{"compound": "clean RuAl(110)", "system": "surface Ru atom (bonded to 6 Al and 4 Ru, and to Cl of the adsorbate; 0.1 Å above the adsorbate-free surface's top heavy atom; one of 4 alike) beside intact adsorbed Si2Cl6, coverage 1.00 per nm²", "method": "PBEsol ΔSCF on r2SCAN+rVV10 geometries", "remark": "its lab check passed, but had no case like this; at best metastable, as a reacted form is lower", "XPS chemical shift of Ru 3d5/2 from the substrate component [eV]": 0.03}